Computed values

Compound, Space group, System, Theory, Result
dibarium nitride (Ba2N), "R-3m, rhombohedral", -, GGA-PBEsol, "density of states within about 0.2 eV of the Fermi level 0.668 states/eV per atom; mean Fermi velocity 2.780 10⁵ m/s; Drude plasma energy (mean over directions) 2.247 eV; Drude plasma energy (in the basal plane) 2.643 eV; Drude plasma energy (along c) 1.085 eV; resistivity times mean free path, ρλ (mean over directions) 28.86 10⁻¹⁶ Ω m²"
TaAl3, Cmmm, on the lattice of TaW3, LDA, density of states within about 0.2 eV of the Fermi level 0.454 states/eV per atom; mean Fermi velocity 6.760 10⁵ m/s
AuIn2, Fm-3m, -, PBEsol+D3(BJ), density of states within about 0.2 eV of the Fermi level 0.324 states/eV per atom; mean Fermi velocity 11.91 10⁵ m/s
GaCu2, "I4/mmm, tetragonal", -, GGA-PBEsol, density of states within about 0.2 eV of the Fermi level 0.253 states/eV per atom; mean Fermi velocity 10.62 10⁵ m/s; elastic constant C11 132.9 GPa; elastic constant C12 139.7 GPa; elastic constant C13 124.3 GPa; elastic constant C33 197.8 GPa